Computed values

* cubic Sc2O3 [Ia-3], Al on Sc's site next to a vacancy of Sc, in its lowest form at each charge: DD-r²SCAN (remark: the pair may not be bound; not checked against measurements) relaxation volume ΔV_rel of the -3 charge state, Fermi energy at the valence band edge 2.0 Å^3, defect relaxation volume in charge state -3 at E_F = E_CBM -1.9 Å^3, minimum dE_f/dε over defect orientations for biaxial tensile strain in the (001) plane, q = -3, E_F at the VBM -37 meV/%, upper bound over defect orientations of the formation energy change per unit tensile biaxial strain in the (001) plane, charge -3, Fermi level at VBM -21 meV/%, strain derivative of the defect formation energy for uniaxial stress along [110] (tensile strain positive), charge state -3, E_F at the VBM, minimum over defect orientations -66 meV/%, upper limit over orientations of the formation energy vs. tensile strain slope, uniaxial stress along [110], charge -3, Fermi energy at the valence band edge 38 meV/%
* baddeleyite-type HfO₂, Al_Hf-Sn_Hf pair, charge 0, spin 1/2, about C1 symmetry, nucleus: Hf with 7 O at 2.03 to 2.28 Å, 2.28 Å from the atom with the most spin: HSE06 hybrid DFT (remark: a lower, rearranged state exists; the isotropic part lacks core polarization) ¹⁷⁷Hf Fermi contact hyperfine interaction -15.7 MHz, ¹⁷⁷Hf anisotropic hyperfine parameter b (A∥ = a + 2b) -0.81 MHz
* atomic N on the W(100) surface, 1.2 N atoms/nm², most stable site: rev-vdW-DF2 largest atomic displacement in the host lattice 0.40 angstrom, host-lattice strain energy 0.63 eV
* H-covered Si(001)-2×1, band of the Si-B stretch of BH2 bonded to two Si (the lower in wavenumber of 2 such; one mode per cell) at the reacting site after the step BH3(g) + H* → BH2* + H2(g) (at a surface Si atom), 2.4 nm² cell: DFT (PBEsol) (remark: not checked against measurements; other bonds also changed, which the equation doesn't show; the product may have lower forms; rough, from few k-points) total in-plane IR intensity per cell (both components added) 27 km/mol
* self-trapped holes (a peroxide at charge +2) in amorphous In-Ga oxide (In:Ga = 1:5), mean over sites at the top of the valence band, Fermi level at the conduction band minimum, against the perfect film: DD-PBE0 (remark: a learned potential made the glass; not checked against measurements, and a related check on crystals missed) defect formation energy E^f[X^q] for q = +2 5.27 eV
* breaking of the Si-H bond of SiF₃-H by HF₂⁻ ions accompanied by NH₄⁺ in aqueous solution, 1 M pre-complexed etchant, +3 explicit H2O, associative route: DLPNO-CCSD(T)/CBS//B3LYP-D4 plus ωB97M-V/SMD solvation (remark: this method missed its lab check; no saddle was found, so a constrained structure stands in for it) G(TS1) − G(separated reactants) for Si–O bond formation with H transfer at 25 °C 34.0 kJ mol⁻¹
* amorphous 3:2:1 indium-gallium-zinc oxide, O atom (bonded to 1 In, 1 Ga and 1 Zn; 3.60 Å from the defect) at interstitial H (charge -1; as a hydroxyl; nearest metals Ga at 2.4 Å, In at 2.5 Å, In at 2.8 Å, In at 3.0 Å and In at 3.6 Å): r2SCAN meta-GGA (remark: such values missed their lab check; a learned potential made the glass; it may ionize in a larger cell; metals trap two of the electrons, and in HSE06 such forms are almost never as stable as charge +1) ¹⁷O quadrupole coupling C_Q (eQV_zz/h) 5.45 MHz, asymmetry parameter of the nuclear quadrupole interaction 0.67
* α-Al2O3 [R-3c], Ta on Al's site, net spin 1 μB at charge -3 and 0 μB at charge -4, in a metastable form at charge -4: DD-r²SCAN (remark: one charge is never the lowest (negative U)) offset ΔQ of the potential energy curve minima for charge states -3 and -4 2.07 amu^½ Å, max. atomic displacement, -3/-4 0.21 angstrom
* SiBr₂N(CH₃)₂(ads) → N(CH₃)₂(ads) + SiBr₂(ads) on HfSi(210) (Si termination, cell axes b < c < a): harmonic transition-state theory on r²SCAN+rVV10//rev-vdW-DF2 (remark: the same calculation in rev-vdW-DF2 missed its lab check on barriers; the barrier may be far too high, as the path may not begin at the reactant's lowest pose) 300 °C reverse rate constant per site at unit coverages, log10(k/s⁻¹) 0.6
* Mo [Im3̄m, No. 229], Cu_Mo + H_i defect complex, cell with 108 lattice sites, defect–defect distance 3.60 Å, 1 bridging host atom, H 4-fold coordinated to Mo: PBEsol on rescaled r²SCAN geometries (remark: not checked against measurements) pair binding energy (positive when binding is favorable) 0.054 eV
* (101̄0) surface of fluorinated wurtzite-type ZnO, 11.9 F atoms/nm², ligand transfer F* + ZrCl4 → Cl* + ZrFCl3, which hands Cl to a top Zn atom (originally bonded to 4 F and 1 O), 1.34 nm² surface cell: transition-state theory on HSE06-D3(BJ)//r²SCAN+rVV10 (remark: r2SCAN+rVV10 missed its lab check on barriers; a higher saddle may lie on the way; other bonds change too; the products lie above the transition state; the surface is metastable, as it has a lower form) log10(k/s⁻¹) from the adsorbed state at 150 °C 9.3, log10(k/s⁻¹) from the adsorbed state at 250 °C 10.1, log10(k/s⁻¹) from the adsorbed state at 350 °C 10.6
* bare RuO2(110), ordered monolayer of the amine C8H19N (R-NH2 → RNH2*, R = octyl), 3.4 molecules per nm², 2 per cell: rev-vdW-DF2 (remark: not checked against measurements; r2SCAN+rVV10's magnetism here may be an artefact) work function of the surface without the monolayer 5.67 eV
* the reaction SiH4* → SiH3* + H* on Si-terminated Mo3Si(110) precovered with 7.4 Br per nm², 1.35 nm² cell: optB88-vdW//rev-vdW-DF2 (remark: the same calculation in rev-vdW-DF2 missed its lab check on clean surfaces' barriers; it binds differently on the clean surface) ΔE_TS relative to the clean surface (gas-phase reference for both) 1.66 eV
* the reaction AlH(MeCp)* → Al(MeCp)* + H* on Al-terminated D023-ZrAl3(110): harmonic transition-state theory on optB88-vdW//rev-vdW-DF2 (remark: the same calculation in rev-vdW-DF2 missed its lab check on barriers) base-10 logarithm of the forward reaction rate constant in s⁻¹ at 200 °C 11.0, base-10 logarithm of the forward reaction rate constant in s⁻¹ at 300 °C 11.4, base-10 logarithm of the forward reaction rate constant in s⁻¹ at 400 °C 11.6, 300 °C reverse rate constant per site at unit coverages, log10(k/s⁻¹) 12.0
* NH* + O* → OH* + N* on Rh(100): harmonic transition-state theory on r²SCAN+rVV10//rev-vdW-DF2 (remark: the same calculation in rev-vdW-DF2 missed its lab check on barriers) log10(k_f/s⁻¹) at 200 °C, per site at unit coverages 0.2, log10(k_f/s⁻¹) at 300 °C, per site at unit coverages 2.3, log10(k_f/s⁻¹) at 400 °C, per site at unit coverages 3.8, 300 °C reverse rate constant per site at unit coverages, log10(k/s⁻¹) 4.0
* amorphous In-Ga-Zn oxide (In:Ga:Zn = 3:1:1), O atom (neighbours In at 2.08 Å (which has 4 O), In at 2.26 Å (4 O), In at 2.26 Å (6 O); 2.29 Å from the defect) at an O vacancy (charge 0; the missing O was bonded to 4 In; nearest metals In at 1.8 Å, In at 1.9 Å, In at 2.3 Å, In at 2.8 Å and Zn at 3.8 Å), 1 eV broadening, energy scale calibrated to ZnO's measured peak: r²SCAN with a full core hole (remark: not checked against measurements; a learned potential made the glass; the structure isn't a minimum in HSE06; includes a lasting rearrangement of the glass) cross section at the 1st of 4 maxima in the O K-edge NEXAFS spectrum 0.59 Mb, maximum cross-section σ_max of O K-edge absorption peak 2 of 4 0.78 Mb, oxygen K-edge X-ray absorption cross section at peak 3 of 4 0.60 Mb, photoabsorption cross-section σ at O K-edge peak 4 of 4 0.66 Mb
* Ta(NtBu)(NEt2)3 adsorbed on hydroxylated β-Ga2O3(010), with 5.8 terminal OH and 5.8 bridging OH per nm², not dissociated, surface concentration 0.49E14 cm-2: r²SCAN+rVV10 (remark: at best metastable, as a reacted form is lower in r2SCAN+rVV10) Bader charge on the adsorbate (net, positive for electron loss) 0.06 e, change in vacuum level on adsorption -0.06 eV
* reactant complex (RC) of the oxidative addition RhCl₃(g) + N₂H₄(g) → Rh(NH₂)₂Cl₃(g), singlet spin state: PBE0-D3(BJ)//ωB97X-D3(BJ) (remark: not checked against measurements; a ground state's spin is unsure) H(298 K) − ΣH(free reactants, 298 K) -186.3 kJ mol⁻¹
* the intermediate in the aqueous oxidation of the Si-H bond of Si(OSiH3)(SiH3)2-H (a cluster model of silicon's native oxide) by H2O2 with NH3, 3 further explicit waters, etchant at 1 mol/L, its parts already together, multistep oxidation; at this point: adduct: ωB97M-V/SMD//B3LYP-D4 Wiberg bond index of the Si–H bond to the leaving group 0.88, IAO partial charge of the central Si 0.72 e, IAO charge on the leaving H -0.18 e
* amorphous In-Zn oxide (In:Zn = 5:1), interstitial H (charge 0; as H on metal; nearest metals In at 2.0 Å, In at 2.1 Å, Zn at 3.1 Å, In at 3.2 Å and In at 3.5 Å): HSE06 hybrid DFT (remark: not checked against measurements; a learned potential made the glass; the structure isn't a minimum in HSE06) −U/2 with U = E(q+1) + E(q−1) − 2E(q), positive if this form is never stable, counting only the hydride at -1 2.25 eV
* elementary step Al(CH₃)Cl* → AlCl* + CH₃* over the Al termination of Al₃Ta(110) in the presence of preadsorbed carbon (9.3 atoms/nm²), surface cell area 1.4 nm²: optB88-vdW//rev-vdW-DF2 (remark: the same calculation in rev-vdW-DF2 missed its lab check on clean surfaces' barriers; the surface itself rearranges; the layer rearranges into a higher form than its reference, and a lower one may exist; an adsorbed state may be short-lived; the layer has a lower arrangement that the search missed; the search may have missed a lower arrangement of the layer; may include a further rebuilding of the surface; only an estimate, as no saddle converged) activation barrier relative to the adsorbed reactant 0.37 eV
* HfN [Fm3̄m, No. 225], substrate-free layer, 1.75 nm thick, parallel to the (110) plane, 11-layer slab at 300 K, current in the [001] direction: r2SCAN meta-GGA (remark: not checked against measurements; magnetic here, unlike the bulk, perhaps spuriously) width-normalized ballistic conductance 19.6 G₀/nm, ballistic conductance normalised to cross-sectional area 0.866 ×10¹⁵ S/m², ballistic G/A as a fraction of the bulk value 0.808, ratio of electrical conductivity to that of the bulk for a common constant relaxation time 0.692, majority-spin fraction of the ballistic conductance 51 %
* amorphous Al₂O₃/monolayer MoS₂ stack, O atom (bonded to 2 Al at 1.83 to 1.92 Å with an angle of 114°; 0.0 Å from the defect's centre; 1.7 Å into the amorphous Al2O3 from the interface) at an O dangling bond (backed by two Al) (charge 0; spin moment 1 μB; 1.7 Å into the amorphous Al2O3 from the interface) in a stack: HSE06 on HSE06+D3(BJ) geometries (remark: one small model of the interface) net charge on O from ground-state IAO population analysis -0.46 e
* BF* + H* → HF* + B* on Ir(100): harmonic transition-state theory on rev-vdW-DF2 (remark: this method missed its lab check on barriers) log10(k_f/s⁻¹) at 200 °C, per site at unit coverages -7.6, log10(k_f/s⁻¹) at 300 °C, per site at unit coverages -4.0, log10(k_f/s⁻¹) at 400 °C, per site at unit coverages -1.5, 300 °C reverse rate constant per site at unit coverages, log10(k/s⁻¹) 8.7
* N at a subsurface interstitial site of the Si/Ti-terminated Ti₅Si₃(0001) surface, adsorbate density 4.2 N nm⁻² (2/cell), lowest-energy position of the weakest-bound atom for depths from 2.15 to 4.3 Å, remaining adsorbates on the surface: BEEF-vdW on rescaled rev-vdW-DF2 geometries (remark: the same calculation in rev-vdW-DF2 missed its lab check on pure metals; reference state: metastable, as a structure with one of the layer's atoms under the surface lies lower) energy relative to the adsorbed state N* -3.00 eV
* alpha-As2Te3 [C2/m], Ag on As's site, on the 4i site with 6 Te neighbours at a mean 2.87 Å: r²SCAN+rVV10 (remark: the spin is unsure; this charge state isn't settled) Ag local moment for q = -1 (PAW sphere) 0.10 μB
* Zn₃MgSe₄ [P4̄3m, No. 215], Bᵢ center, chemically ordered alloy: r2SCAN meta-GGA Bader charge on B for defect charge state q = +3 0.84 e, Bader charge on B for defect charge state q = +1 0.50 e, Bader charge on B for defect charge state q = 0 0.21 e, Bader charge on B for defect charge state q = -1 0.04 e
* wurtzite Zn0.67Mg0.33O with Se on 4.17% of the anion sites, stress-free, one quasi-random Zn32Mg16O46Se2 cell, single domain: r2SCAN meta-GGA (remark: the same calculation in r2SCAN+rVV10 missed its lab check) piezoelectric strain coefficient d33 14.8 pm/V, piezoelectric strain coefficient d31 -6.7 pm/V, piezoelectric strain coefficient d15 -10.3 pm/V, clamped-film piezoelectric coefficient d33,f along c 7.64 pm/V
* rhombohedral LaAlO3 [R-3c], Ce on Al's site, with the pure elements as reservoirs: r²SCAN with HSE06 band edges (remark: not converged with the cell's size; not checked against measurements) formation energy with the Fermi level at midgap 2.72 eV, defect charge state q (E_F at midgap) 1 e
* cubic BN, vanadium substitutional on B, charge 0, spin 1, about Td symmetry, nucleus: B with 4 N at 1.56 Å, 3.61 Å from the atom with the most spin, mean of 6 alike: r²SCAN on HSE06 geometries ¹¹B quadrupolar coupling constant C_Q -0.05 MHz, Voronoi spin population of the atom 0.000 electrons
* Al₂O₃ on In₃GaZn₂O₈ (both amorphous), O atom (bonded to 1 H at 1.01 Å, 1 Zn at 2.02 Å and 2 In at 2.12 to 2.41 Å; bonded to the added H; 6.6 Å into the amorphous In3GaZn2O8 from the other interface) at Sn on In's site with added H (charge +2; 7.1 Å into the amorphous In3GaZn2O8 from the interface) in a stack: HSE06 hybrid DFT (remark: one small model of the interface) net charge on O from ground-state IAO population analysis -0.86 e
* GaN(0001) with three F for every four top Ga atoms, top Ga atom (originally bonded to 3 N and 3 F) carrying 1 C2H5 (the surface has 1 F fewer), 1.40 nm² surface cell: r²SCAN+rVV10 (remark: the polar slab has an unscreened field) Bader atomic charge of Ga 1.52 e, total ligand charge from Bader analysis -0.31 e, outward relaxation of the Ga atom 0.09 angstrom, shortest Ga–surface bond length 1.99 angstrom, number of bonds anchoring the gallium atom to the surface that remain 3